We ran HSE06 with spin–orbit coupling on AgCuHgSiSe₄ (I-4, no. 82) and found that its undoped a-axis Seebeck coefficient at 600 K is -502 μV/K, its undoped a-axis Seebeck coefficient at 900 K is -330 μV/K, its Seebeck tensor component S_cc at 600 K without doping is -454 μV/K and its Seebeck tensor component S_cc at 900 K without doping is -292 μV/K.

We ran r2SCAN meta-GGA on Ho₂Cu(SO₄)₂(TeO₃)₂ (P-1, no. 2) and found that its closest S–O contact distance is 1.46 Å, its closest Te–O contact distance is 1.88 Å, its closest Cu–O contact distance is 1.94 Å and its closest Ho–O contact distance is 2.25 Å.

When strontium iridium germanide (SrIr₂Ge₂) (I4/mmm, no. 139) is calculated with r2SCAN meta-GGA, the maximum phonon energy is 31 meV.

When Pb₃O₂(SO₄) (dibasic lead sulfate) (P2₁/m, no. 11) is calculated with r2SCAN and r2SCAN+rVV10, the ion-clamped dielectric constant is 4.35, the ionic dielectric constant ε_ion is 15.1, the refraction index is 2.08, the birefringence is 0.146, the reflectivity below the band gap is 0.124 and the optical polarizability is 20.2 Å³ per formula unit.

When hole carriers in Li₆UO₆ (hexalithium uranate) (R-3m, no. 166) is calculated with r2SCAN with spin–orbit coupling, the thermopower S with 1e+18 carriers/cm³ at 300 K is 613 μV/K, the thermopower S with 1e+19 carriers/cm³ at 300 K is 415 μV/K, the thermopower S with 1e+20 carriers/cm³ at 300 K is 226 μV/K and the thermopower S with 1e+21 carriers/cm³ at 300 K is 94 μV/K.

We ran r2SCAN and HSE06 on EuAl₂S₄ (europium thioaluminate) (Cccm, no. 66) and found that its static dielectric constant ε_0 is 8.

We ran r2SCAN+rVV10 on Sr3Te2Se (Immm) (at 300 K) and found that its median heat-carrier MFP is 31 nm, its thermal-conductivity-weighted median phonon group velocity is 1.9 km/s and its median lifetime of the phonons responsible for heat conduction is 15 ps.

We ran r2SCAN meta-GGA on beryllium arsenide (BeAs₂) (P2₁/c, no. 14) (at 600 K) and found that its median heat-carrier MFP is 160 nm, its thermal-conductivity-weighted median phonon group velocity is 2.9 km/s and its median lifetime of the phonons responsible for heat conduction is 50 ps.

When Sn₂Sb₂Te₅ (P-3m1, no. 164) is calculated with r2SCAN+rVV10, the F_vib(50 K) is 14 meV/atom, the F_vib(100 K) is 5 meV/atom, the F_vib(200 K) is -28 meV/atom, the F_vib(298 K) is -73 meV/atom, the F_vib(600 K) is -256 meV/atom and the F_vib(1000 K) is -560 meV/atom.

In the lab, ZnO (P63mc) shows an electronic permittivity of 3.75 (wurtzite). When wurtzite zinc(II) oxide is calculated with r2SCAN meta-GGA, the temperature derivative of the energy gap at 300 K is -0.40 meV/K, the zero-point motion correction to the bandgap is -228 meV, the band-gap renormalisation ΔE_g at T = 300 K is -300 meV, the E_g(300 K) − E_g(0 K) is -72 meV and the isotropic average of the electronic dielectric tensor is 4.40.

When holes in Ba5P2O2 (Ima2) is calculated with r2SCAN with spin–orbit coupling, the thermopower S with 1e+18 carriers/cm³ at 900 K is 751 μV/K, the thermopower S with 1e+19 carriers/cm³ at 900 K is 556 μV/K, the thermopower S with 1e+20 carriers/cm³ at 900 K is 358 μV/K and the thermopower S with 1e+21 carriers/cm³ at 900 K is 166 μV/K.

We ran r2SCAN+rVV10 on CsYSe4 (P4/nbm) (at 600 K) and found that its median v_g of heat-carrying phonons along the κ_max direction is 1.6 km/s and its median lifetime of phonons carrying heat along the best-conducting direction is 4.1 ps.